DFT results

orthorhombic PbLuO2F (space group Pnma), gap: HSE06, wavelength: 589, thickness: 500
functional: HSE06, changed by as much as spin-orbit coupling changes PBE's
computed band-gap energy (incl. SOC): 3.64 eV